First-principles data

a free-standing (110) slab of polar orthorhombic (Pca21) HfO2 with 8 cation layers (pristine surfaces, 2×1 in-plane supercell, bulk polarization along c) was studied in r2SCAN+rVV10 (remark: not checked against measurements), where its tensile (+) or compressive (−) surface stress along the cell's 10.08 Å axis equals -2.69 N/m, its surface stress τ transverse to the 10.08 Å unit-cell edge (τ > 0 tensile) equals 0.82 N/m and its unsigned shear surface stress along the cell's 10.08 Å side equals 0.01 N/m.